Calculated properties

zinc-blende Ge0.5Si0.5, selenium substituting for germanium | DD-RSH-CAM (remark: unreliable, as a larger cell changes the relaxation energy greatly) | average phonon energy ⟨ħω⟩ for electron trapping at a defect of charge +2: 34 meV